Compound & Symmetry & Case & Theory & Remark & Result \\
\hline
Hf2Zr3N4 & P-3m1 & - & r²SCAN & doubtful: the average over energy may be far from the value at the Fermi level itself, and can even change the other way & density of states within about 0.2 eV of the Fermi level 0.383 states/eV per atom \\
AuAsSe & P21/m & pressurized to 1.5 GPa & WC & doubtful & density of states within about 0.2 eV of the Fermi level 0.428 states/eV per atom \\
Lu4CS3 & Cmmm & - & v2-sregTM & - & density of states within about 0.2 eV of the Fermi level 0.257 states/eV per atom \\
CoPdNi3 & Imm2 & +2.4% strain along the [001] axis, no transverse cell relaxation & r²SCAN & - & net magnetic moment 0.89 μB per atom \\
Co5Ni & Cmmm & [100] axis strained uniaxially by -0.8% & GGA-PBEsol & - & volume 10.4 Å³ per atom \\
Co5Pt2Ni & R3m & - & PET-OMat-S (machine-learned potential) & - & volume 12.4 Å³ per atom \\
CsPrS2 & R-3m & pressurized to 1 GPa & GGA-PBEsol & - & volume 29.3 Å³ per atom \\
C3S2 & Cmce & - & PBEsol+D3(BJ) & - & calculated band gap 1.86 eV \\
La3YLu2O9 & P3m1 & -1% biaxial strain in the (10-10) plane & GGA-PBEsol & - & volume 14.3 Å³ per atom \\
CoCuO4 & I41md & pressurized to 4 GPa & GGA-PBEsol & - & lattice constant a 6.027 Å; lattice constant c 5.821 Å; density 5.859 g/cm³; mean distance to the nearest neighbour 1.826 Å; shortest distance from Cu to its first shell of neighbours 1.855 Å; longest distance from Cu to its first shell of neighbours 1.936 Å \\
NaMnPO5 & P-1 & sheared by +4.5% between the [001] and [010] axes & TASK & - & net magnetic moment 0.00 μB per atom \\
TiRu3 & Imm2 & constrained to the CrRu3 lattice & GGA-PBEsol & - & density of states within about 0.2 eV of the Fermi level 0.893 states/eV per atom; mean Fermi velocity 4.012 10⁵ m/s \\
WReS4 & - & two-dimensional (2D) nanosheet & LDA & - & work function 4.57 eV \\
HfVBr6 & P-31m & spins 120° spiral & LDA & - & largest spin moment on one atom 2.281 μB; energy relative to the parallel start -49.65 meV per V atom \\
β-RbCuC2 & - & - & SOGGA11 & doubtful: it relaxed to a cell whose proportions differ from the given one's by over 8% & elastic constant C33 208.8 GPa; elastic constant C44 2.11 GPa; Poisson's ratio (Hill average) 0.279 \\
ZrO2 & P42/nmc & sheared by +1.5% between the [001] and [110] axes & GGA-PBEsol & - & energy relative to the unstrained cell 0.257 meV/atom; shear stress 0.513 GPa \\
Zn2TeSO8 & P-4m2 & - & r²SCAN & - & formation energy -1.25 eV per atom \\
GdAgOTe & P4/nmm & - & GGA-PBEsol & - & mean electron effective mass 2.13 electron masses \\
YOI & R-3m & - & v2-sregTM & - & calculated band gap 2.21 eV \\
Mn3FeNi4 & P4/mmm & - & r²SCAN & - & density of states within about 0.2 eV of the Fermi level 0.608 states/eV per atom; spin polarisation near the Fermi level -52.15 %; largest spin moment on one atom 3.817 μB; orbital moment of the most magnetic element 0.007 μB \\
Au2SnSb & P4/mmm & [110] axis strained uniaxially by +1.6% & MS-PBEl & - & density of states within about 0.2 eV of the Fermi level 0.439 states/eV per atom; mean Fermi velocity 11.56 10⁵ m/s; energy relative to the unstrained cell 2.931 meV/atom; uniaxial stress, positive in tension 2.536 GPa \\
Mg2Hg6S5Se3 & P3m1 & -1.2% (11-20) biaxial strain & r²SCAN & - & volume 26.3 Å³ per atom \\
FeCuSi & P63/mmc & - & mBEEF & not the ground state & net magnetic moment 0.59 μB per atom \\
CaTlInPbCl6 & R3 & constrained to the CaTlInPbBr6 lattice & HSE & - & mean distance to the nearest neighbour 2.874 Å; mean distance from the Cl site to its 4 nearest neighbours 3.165 Å \\